Computed values

Ir2Ga in No. 12
functional: DFT (r2SCAN)
real dielectric function ε1(633 nm): -1.2
imaginary part of the relative permittivity at 633 nm: 30

Y2InSn in No. 38
functional: DFT (r2SCAN)
real dielectric function ε1(633 nm): 6.7
imaginary part of the relative permittivity at 633 nm: 14

TiCo5Ga2 in No. 139
functional: DFT (r2SCAN)
real dielectric function ε1(633 nm): 6.7
imaginary part of the relative permittivity at 633 nm: 24

Hf8C3N2 in No. 12
functional: DFT (r2SCAN)
real dielectric function ε1(633 nm): 2.9
imaginary part of the relative permittivity at 633 nm: 19

GdIr2Si2 in P4/nmm
functional: DFT (r2SCAN)
real dielectric function ε1(633 nm): -1.3
imaginary part of the relative permittivity at 633 nm: 16

ScMg2Ag in No. 216
functional: DFT (r2SCAN)
real dielectric function ε1(633 nm): -2.4
imaginary part of the relative permittivity at 633 nm: 13

MgZrPd2Zn2 in No. 164
functional: DFT (r2SCAN)
real dielectric function ε1(633 nm): -4.1
imaginary part of the relative permittivity at 633 nm: 13

TiTaCo2 in No. 225
functional: DFT (r2SCAN)
real dielectric function ε1(633 nm): 10
imaginary part of the relative permittivity at 633 nm: 18

Sc2GaTe in No. 63
functional: DFT (r2SCAN)
real dielectric function ε1(633 nm): 1.8
imaginary part of the relative permittivity at 633 nm: 11

PtInGa3 in No. 11
functional: DFT (r2SCAN)
real dielectric function ε1(633 nm): -14
imaginary part of the relative permittivity at 633 nm: 31

Sr2Zn4Ga3Ge in P-4m2
functional: DFT (r2SCAN)
real dielectric function ε1(633 nm): -1.3
imaginary part of the relative permittivity at 633 nm: 13

Y3Ni3Si in No. 12
functional: DFT (r2SCAN)
real dielectric function ε1(633 nm): -3.1
imaginary part of the relative permittivity at 633 nm: 18

Ta2Nb10InSn3 in No. 47
functional: DFT (r2SCAN)
real dielectric function ε1(633 nm): 0.53
imaginary part of the relative permittivity at 633 nm: 26

Ag2Au3Zn2 in No. 71
functional: DFT (r2SCAN)
real dielectric function ε1(633 nm): -15
imaginary part of the relative permittivity at 633 nm: 11

Y4Pd15In in No. 123
functional: DFT (r2SCAN)
real dielectric function ε1(633 nm): 13
imaginary part of the relative permittivity at 633 nm: 19

Hf4CP2N in P-3m1
functional: DFT (r2SCAN)
real dielectric function ε1(633 nm): 2.9
imaginary part of the relative permittivity at 633 nm: 18

HfPdIn5 in P4/mmm
functional: DFT (r2SCAN)
real dielectric function ε1(633 nm): -3.6
imaginary part of the relative permittivity at 633 nm: 25

Ca5Al2 in No. 166
functional: DFT (r2SCAN)
real dielectric function ε1(633 nm): -4.9
imaginary part of the relative permittivity at 633 nm: 13

ScPtIn4 in No. 63
functional: DFT (r2SCAN)
real dielectric function ε1(633 nm): -2.6
imaginary part of the relative permittivity at 633 nm: 33

LaAu2Zn in No. 62
functional: DFT (r2SCAN)
real dielectric function ε1(633 nm): -6.1
imaginary part of the relative permittivity at 633 nm: 19

Y4Ga6Al7 in No. 229
functional: DFT (r2SCAN)
real dielectric function ε1(633 nm): -17
imaginary part of the relative permittivity at 633 nm: 34

TaRhGa in No. 194
functional: DFT (r2SCAN)
real dielectric function ε1(633 nm): -4.3
imaginary part of the relative permittivity at 633 nm: 21

La8RhGa2 in No. 12
functional: DFT (r2SCAN)
real dielectric function ε1(633 nm): -6.6
imaginary part of the relative permittivity at 633 nm: 26

La3HfAs4 in No. 65
functional: r2SCAN+rVV10
real dielectric function ε1(633 nm): 10
imaginary part of the relative permittivity at 633 nm: 9.3